DFT results

reaction C₂H₆NO₂⁺(aq) ⇌ C₂H₅NO₂(aq) + H⁺(aq), ligand, in any protonation state: acetohydroxamate by PBE0-D3(BJ)/SMD//B3LYP-D4 with no outer waters and a literature proton hydration energy (remark: the same calculation in ωB97M-V/SMD missed its lab check; the method's mean absolute error on like measurements is 3.8 log units) -> acidity constant pK_a at 25 °C -4.2
loss of H⁺ from [Ni(C₃H₃O₄)(H₂O)₄]⁺ to give [Ni(C₃H₂O₄)(H₂O)₄] in water, ligand, in any protonation state: malonate by LC-ωPBE-D3(BJ)/SMD//B3LYP-D4 with no outer waters and a literature proton hydration energy (remark: the same calculation in ωB97M-V/SMD missed its lab check; the method's mean absolute error on like measurements is 4.1 log units) -> acidity constant pK_a at 25 °C 2.0
[MoO(H₂O)₅]²⁺(aq) ⇌ [Mo(OH)₃(H₂O)₃]⁺(aq) + H⁺(aq) by LC-ωPBE-D3(BJ)/SMD//B3LYP-D4 with no outer waters and a literature proton hydration energy (remark: the same calculation in ωB97M-V/SMD missed its lab check; the method's mean absolute error on like measurements is 4.1 log units) -> acidity constant pK_a at 25 °C 0.2
loss of H⁺ from the neutral complex [RuO₂F(OH)(H₂O)] to give [RuO₂F(OH)₂]⁻ in water by ωB97M-V/SMD//B3LYP-D4 with 12 explicit outer waters (remark: this method missed its lab check; the method's mean absolute error on like measurements is 1.6 log units; a closed shell was kept, though an open one is lower) -> acidity constant pK_a at 25 °C 2.1, ΔG° of reaction at 25 °C 12.2 kJ/mol